Computed values

Formula & Space group & Functional & Electronic density of states near the Fermi level (within about 0.2 eV) [states/eV per atom] \\
\hline
Ta2TiWC2 & P3m1 & HISS & 0.171 \\